First-principles data

| Compound | Symmetry | Case | Functional | Remark | Substitution energy [eV] |
|---|---|---|---|---|---|
| 3R-LaCuO2 | - | Cr_Cu defect, site fraction 1/8 | GGA-PBEsol | - | 0.9 |
| TaMo3Se7Te | P1, no. 1 | P_Se defect (site 1 of 7), site fraction 1/14 | HSE06+D3(BJ) | doubtful: it includes the strain energy of another functional's geometry | 1.5 |
| CaZnAl | C2/m, no. 12 | Mg_Zn defect, site fraction 1/12 | GGA-PBEsol | - | 0.4 |
| Fr5CuO2Po | P4/mmm, no. 123 | Cl_Po defect, site fraction 1/4 | r2SCAN meta-GGA | - | -0.5 |